Computed values

- PdPt$_{3}$Ga (#63): r²SCAN calculated E$_{g}$ 0.00 eV
- Cr$_{13}$Mn$_{3}$ (#38): r²SCAN D(E$_{F}$) 0.40 per eV per atom